First-principles data

Formula	Case	Functional	Remark	s contribution to the local spin moment in the PAW sphere [electrons]	p-orbital spin population in the atom's PAW sphere [electrons]	Spin-up minus spin-down d occupation in the atom's PAW sphere [electrons]
a-InGaZnO₄ at a low density of 4.75 g/cm³	Ga atom (neighbours O at 1.84, 1.86, 1.91 and 1.94 Å; nearest metal Ga at 2.81 Å; 3.99 Å from the defect) at an O vacancy (charge +1; the missing O was bonded to 1 Ga and 2 Zn; nearest metals Ga at 1.8 Å, Zn at 2.6 Å, Zn at 2.8 Å, In at 3.0 Å and Ga at 3.7 Å)	LAK on r2SCAN geometries	a learned potential made the glass; this form is never the stable one in HSE06	0.001	-0.001	0.002